one-shot HSE06 on r2SCAN+rVV10 orbitals and geometries predicts that a vacuum-separated Hf0.5Zr0.5O2 (100) slab containing 8 cation planes and constructed from the tetragonal structure (space group P42/nmc) (indices based on a 3.6 × 3.6 × 5.2 Å unit cell, alternating Hf/Zr layers, 3 substitution(s) of 2 F for one O per 37 Å² on each side) (remark: not checked against measurements; it may have no barrier to the lower form; only metastable; the k-mesh can miss a band edge) has an ionization energy (IE) on the side with the higher vacuum energy of 10.57 eV, an IE (lower-E_vac face) of 9.92 eV, an EA (higher-vacuum-level surface) of 4.67 eV, a χ (surface with lower E_vac) of 4.02 eV and a computed E_g (counting any surface states) of 5.90 eV. HSE06 on r2SCAN+rVV10 geometries gives a free-standing (100) film of 6 cation layers cut from monoclinic (P21/c) ZrO2 (with 1 × (O replaced by 2 Cl) on each face per 28 Å² cell) (remark: this method missed its lab check; the k-mesh can miss a band edge) an ionization energy from the bulk VBM averaged over both surfaces of 9.66 eV. r2SCAN+rVV10 gives a vacuum-separated HfO2 (110) slab containing 4 cation planes and constructed from the tetragonal structure (space group P42/nmc) (indexed to lattice parameters 3.6, 3.6 and 5.2 Å, clean slab with relaxed in-plane lattice vectors, no symmetry breaking allowed, areas of the bulk-truncated slab) (remark: the same calculation in HSE06 missed its lab check; keeps its phase only while its symmetry is held; the k-mesh can miss a band edge) an ionization energy from the bulk VBM averaged over both surfaces of 8.44 eV. one-shot HSE06 on r2SCAN+rVV10 orbitals and geometries gives a free-standing (101) film of 6 cation layers cut from rutile (P42/mnm) TiO2 (bare) (remark: not checked against measurements; the k-mesh can miss a band edge) a VBM depth below the mean vacuum level of the two faces of 7.67 eV.